Ru3Ge7 (Im-3m), neutral germanium monovacancy (7-fold site), 40-atom supercell, Ge-rich conditions; BEEF-vdW (remark: doubtful: it includes the strain energy of another functional's geometry); defect formation energy 1.69 eV
Ba3Ta2TiO9 (P-3m1), neutral Ti-on-Ta antisite, 45-atom cell, from the pure elements; LDA (remark: doubtful: it includes the strain energy of another functional's geometry); defect formation energy -1.09 eV
CdHg6SeTe6 (Imm2), neutral cadmium-on-tellurium antisite defect (site 1 of 3), pure-element reservoirs, 28-atom supercell; HSE06 (remark: doubtful: it includes the strain energy of another functional's geometry); defect formation energy 2.11 eV
BaZnGa (Pnma), neutral gallium-on-zinc antisite defect, pure-element reservoirs, 24-atom supercell; GAM (remark: doubtful: it includes the strain energy of another functional's geometry); defect formation energy -0.54 eV